Computed values

formula	symmetry	system	functional	calculated bandgap [eV]
ordered Zn₂Ge₀.₅Si₀.₅O₄	I-4	[001]–[100] shear strain: +1.2%	LDA	2.59